formula & system & functional & remark & adsorption energy of the reactant before it reacts (negative values mean binding) [eV] & reaction energy ΔE, separated reactants → product [eV] \\
\hline
AlN (0001) face covered with adsorbed hydrogen & reaction AlCH3(g) + H* → AlH(CH3)* (insertion in a surface bond) at a surface Al atom, H on three top atoms in four, 1.00 nm² cell & RPBE//r²SCAN+rVV10 & not checked against measurements & -2.58 & -2.00 \\